Calculated properties

According to SevenNet-0 (machine-learned potential), tetragonal Mo4N3 in I4/mmm has a ΔEf of -0.35 eV per atom.

According to DFT (PBE), orthorhombic Al5NbTi2 in Pmm2 has a ΔEf of -0.39 eV per atom.

According to r2SCAN+D3(BJ), orthorhombic AsB2N in Amm2 has a ΔEf of 0.07 eV per atom.

According to revTPSS, monoclinic CaHfP4Pd4 in C2/m (remark: doubtful: it includes the strain energy of another functional's geometry) has a ΔEf of -0.70 eV per atom.

According to PW91, monoclinic HfO4Sn in Cm (remark: doubtful: it includes the strain energy of another functional's geometry) has a ΔEf of -2.51 eV per atom.

According to DFT (PBEsol), rhombohedral CO8Si3 in R3m has a ΔEf of -2.24 eV per atom.

According to DFT (PBE), VOs3B4 in Cmcm has a ΔEf of -0.21 eV per atom.

At the SevenNet-0 (machine-learned potential) level, cubic Ag2Co in Fm-3m shows a ΔEf of 0.70 eV per atom.